Computed values

- wolframite-type ScTaO4 (space group P2/c), V substituting for Sc, 1 in 4: hybrid DFT (HSE06) a-axis lattice constant 4.757 Å, cell length b 5.665 Å, unit-cell parameter c 5.093 Å, ⟨dNN⟩ (dopant site, 6-fold coordination) 2.043 Å, ΔV_atom/V_atom -1.562 %
- (100) BeCd2SeTe2 surface (space group I-4m2), d_slab = 6.4 Å: hybrid DFT (HSE06) surface energy σ 0.32 J/m²
- Cs2KAu3C6 (space group C2/m): DFT-PBEsol (remark: doubtful: it relaxed to a cell whose proportions differ from the given one's by over 8%) electron band mass 0.37 m_0
- ScCoH3 (space group Cmcm): DFT (r2SCAN) lowest zone-centre optic mode frequency (negative when imaginary) 177.9 cm^-1
- CsInBr2 (space group C2/c): DFT-PBEsol lowest zone-centre optic mode frequency (negative when imaginary) 23.89 cm^-1
- Zr5Ti2N7 (space group I4/mmm): DFT (LDA) (remark: doubtful: it includes the strain energy of another functional's geometry) formation energy -2.12 eV/atom
- Sc5Hf3N8 (space group R-3m), F(N) (next to 2 Hf and 4 Sc), 1 of 16 replaced: DFT-PBEsol energy of substitution 0.15 eV
- TiAgIn (space group C2/m): DFT (LDA) average DOS within approximately ±0.2 eV of the Fermi level 0.929 states/eV per atom, spin polarization ratio near the Fermi energy -9.48 %, largest atomic spin magnetic moment 0.241 μ_B